Task: estimate the DFT-PBEsol result for a Hf atom occupying an In lattice site (Hf_In) in wolframite-type indium vanadate (1 in 4).
Answer: substitutional energy -5.3 eV

Q: What does DFT-r2SCAN give for a vanadium atom occupying a Cu lattice site in 3R-LaCuO2 (1 in 8)?
A: The substitutional energy is 0.0 eV.